Calculated properties

Task: estimate the DFT-PBEsol result for (Mg, Ti)-codoped w-GaN with Mg on 4.17% and Ti on 4.17% of cation sites (stress-free, Ga44Mg2Ti2N48 SQS supercell, one configuration) (remark: the same calculation in r2SCAN+rVV10 missed its lab check).
Answer: ε_xx^∞ (x ⊥ c) 5.95 and optical dielectric constant along the c-axis 6.17

Task: estimate the DFT-PBEsol result for Y-doped wurtzite Al0.67Sc0.33N with Y on 16.7% of cation sites ((0001)-oriented film at +2% biaxial strain, single Al24Sc16Y8N48 special quasirandom structure) (remark: the same calculation in r2SCAN+rVV10 missed its lab check).
Answer: ε_xx^∞ (x ⊥ c) 5.99 and optical dielectric constant along the c-axis 6.41

Task: estimate the DFT (LDA) result for In-doped wurtzite GaN with In on 8.33% of cation sites ((0001)-oriented film at +3% biaxial strain, single Ga44In4N48 special quasirandom structure) (remark: the same calculation in r2SCAN+rVV10 missed its lab check).
Answer: ε_xx^∞ (x ⊥ c) 6.18 and optical dielectric constant along the c-axis 6.13

Task: estimate the DFT (LDA) result for (Mg, Zr)-codoped w-GaN with Mg on 25% and Zr on 25% of cation sites (stress-free, Ga24Mg12Zr12N48 SQS supercell, one configuration) (remark: the same calculation in r2SCAN+rVV10 missed its lab check).
Answer: ε_xx^∞ (x ⊥ c) 6.30 and optical dielectric constant along the c-axis 6.52

Task: estimate the r2SCAN+rVV10 result for In-doped wurtzite GaN with In on 16.7% of cation sites ((0001)-oriented film at 0% biaxial strain, single Ga40In8N48 special quasirandom structure) (remark: this method missed its lab check).
Answer: ε_xx^∞ (x ⊥ c) 5.73 and optical dielectric constant along the c-axis 5.90

Task: estimate the DFT-PBEsol result for wurtzite Al0.75Sc0.25N with 2.08% Si on the cation sublattice and 2.08% C on the anion sublattice (stress-free, Al35Sc12SiCN47 SQS supercell, one configuration) (remark: the same calculation in r2SCAN+rVV10 missed its lab check).
Answer: ε_xx^∞ (x ⊥ c) 5.26 and optical dielectric constant along the c-axis 5.57

Task: estimate the DFT-HSE06 result for wurtzite AlN with Dy on 8.33% of the cation sites (stress-free, one quasi-random Al44Dy4N48 cell) (remark: the same calculation in r2SCAN+rVV10 missed its lab check).
Answer: ε_xx^∞ (x ⊥ c) 4.38 and optical dielectric constant along the c-axis 4.54

Task: estimate the DFT-PBEsol result for (Ga, Lu)-codoped w-AlN with Ga on 12.5% and Lu on 12.5% of cation sites (stress-free, Al36Ga6Lu6N48 SQS supercell, one configuration) (remark: the same calculation in r2SCAN+rVV10 missed its lab check).
Answer: ε_xx^∞ (x ⊥ c) 5.09 and optical dielectric constant along the c-axis 5.29

Q: What does DFT-r2SCAN give for wurtzite Al0.75Sc0.25N with Zn on 2.08% of the cation sites and Zr on 2.08% of the cation sites (stress-free, one quasi-random Al34Sc12ZrZnN48 cell) (remark: the same calculation in r2SCAN+rVV10 missed its lab check)?
A: The ε_xx^∞ (x ⊥ c) is 4.89 and the optical dielectric constant along the c-axis is 5.10.

Q: What does DFT (LDA) give for Y-doped wurtzite GaN with Y on 41.7% of cation sites (stress-free, Ga28Y20N48 SQS supercell, one configuration) (remark: the same calculation in r2SCAN+rVV10 missed its lab check)?
A: The ε_xx^∞ (x ⊥ c) is 6.62 and the optical dielectric constant along the c-axis is 6.64.

Q: What does DFT-PBEsol give for (Ca, Hf)-codoped w-AlN with Ca on 12.5% and Hf on 12.5% of cation sites (stress-free, Al36Ca6Hf6N48 SQS supercell, one configuration) (remark: the same calculation in r2SCAN+rVV10 missed its lab check)?
A: The ε_xx^∞ (x ⊥ c) is 5.22 and the optical dielectric constant along the c-axis is 5.50.

Q: What does r2SCAN+rVV10 give for wurtzite AlN with Zn on 8.33% of the cation sites and Hf on 8.33% of the cation sites ((0001) film at -2% biaxial strain, one quasi-random Al40Zn4Hf4N48 cell) (remark: this method missed its lab check)?
A: The ε_xx^∞ (x ⊥ c) is 4.59 and the optical dielectric constant along the c-axis is 4.90.

Q: What does DFT (LDA) give for wurtzite GaN with Ca on 16.7% of the cation sites and Si on 16.7% of the cation sites ((0001) film at +2% biaxial strain, one quasi-random Ga32Ca8Si8N48 cell) (remark: the same calculation in r2SCAN+rVV10 missed its lab check)?
A: The ε_xx^∞ (x ⊥ c) is 5.81 and the optical dielectric constant along the c-axis is 5.81.

Q: What does DFT-PBEsol give for wurtzite AlN with Zn on 8.33% of the cation sites and Ti on 8.33% of the cation sites ((0001) film at +1% biaxial strain, one quasi-random Al40Zn4Ti4N48 cell) (remark: the same calculation in r2SCAN+rVV10 missed its lab check)?
A: The ε_xx^∞ (x ⊥ c) is 5.15 and the optical dielectric constant along the c-axis is 5.62.

Q: What does DFT-PBEsol give for (Ca, Si)-codoped w-AlN with Ca on 16.7% and Si on 16.7% of cation sites (stress-free, Al32Ca8Si8N48 SQS supercell, one configuration) (remark: the same calculation in r2SCAN+rVV10 missed its lab check)?
A: The ε_xx^∞ (x ⊥ c) is 4.90 and the optical dielectric constant along the c-axis is 5.04.

Task: estimate the r2SCAN+rVV10 result for wurtzite GaN with Li on 2.08% of the cation sites and Zr on 4.17% of the cation sites (stress-free, one quasi-random Ga45Zr2LiN48 cell) (remark: this method missed its lab check).
Answer: ε_xx^∞ (x ⊥ c) 5.52 and optical dielectric constant along the c-axis 5.69

Q: What does r2SCAN+rVV10 give for Mg-doped wurtzite ZnO with Mg on 66.7% of cation sites ((0001)-oriented film at -2% biaxial strain, single Mg32Zn16O48 special quasirandom structure) (remark: this method missed its lab check)?
A: The ε_xx^∞ (x ⊥ c) is 3.17 and the optical dielectric constant along the c-axis is 3.26.

Task: estimate the r2SCAN+rVV10 result for Lu-doped wurtzite AlN with Lu on 4.17% of cation sites (stress-free, Al46Lu2N48 SQS supercell, one configuration) (remark: this method missed its lab check).
Answer: ε_xx^∞ (x ⊥ c) 4.31 and optical dielectric constant along the c-axis 4.49

Task: estimate the DFT-r2SCAN result for wurtzite AlN with Sc on 50% of the cation sites ((0001) film at -2% biaxial strain, one quasi-random Al24Sc24N48 cell) (remark: the same calculation in r2SCAN+rVV10 missed its lab check).
Answer: ε_xx^∞ (x ⊥ c) 5.26 and optical dielectric constant along the c-axis 5.53

Q: What does r2SCAN+rVV10 give for Y-doped wurtzite Al0.75Sc0.25N with Y on 16.7% of cation sites ((0001)-oriented film at +1% biaxial strain, single Al28Sc12Y8N48 special quasirandom structure) (remark: this method missed its lab check)?
A: The ε_xx^∞ (x ⊥ c) is 5.26 and the optical dielectric constant along the c-axis is 5.45.

Q: What does DFT-r2SCAN give for wurtzite-phase ZnO in which sulfur occupies 4.17% of the anion positions (fully relaxed Zn48O46S2 supercell) (remark: the same calculation in r2SCAN+rVV10 missed its lab check)?
A: The ε_xx^∞ (x ⊥ c) is 4.40 and the optical dielectric constant along the c-axis is 4.51.

Q: What does DFT-PBEsol give for wurtzite AlN with Lu on 8.33% of the cation sites ((0001) film at +3% biaxial strain, one quasi-random Al44Lu4N48 cell) (remark: the same calculation in r2SCAN+rVV10 missed its lab check)?
A: The ε_xx^∞ (x ⊥ c) is 4.88 and the optical dielectric constant along the c-axis is 5.10.

Q: What does DFT-r2SCAN give for (Ca, Hf)-codoped w-GaN with Ca on 25% and Hf on 25% of cation sites (stress-free, Ga24Ca12Hf12N48 SQS supercell, one configuration) (remark: the same calculation in r2SCAN+rVV10 missed its lab check)?
A: The ε_xx^∞ (x ⊥ c) is 5.72 and the optical dielectric constant along the c-axis is 5.87.

Task: estimate the DFT-HSE06 result for (Mg, V)-codoped w-AlN with Mg on 4.17% and V on 2.08% of cation sites (stress-free, Al45Mg2VN48 SQS supercell, one configuration) (remark: the same calculation in r2SCAN+rVV10 missed its lab check).
Answer: ε_xx^∞ (x ⊥ c) 4.26 and optical dielectric constant along the c-axis 4.47